Calculated properties

- wurtzite AlN in P63mc: SCAN calculated electronic band gap 5.0 eV [experiment: band gap = 6.2 eV (wurtzite, 298 K)]